Simulation summary

r²SCAN gives cubic HfAuZn₂ (space group No. 216) a mean atomic volume of 17 Å3/atom. SevenNet-0 (machine-learned potential) predicts that tetragonal Rh₂NiIn₄ (space group No. 139) has a bulk modulus B_0 of 113 GPa.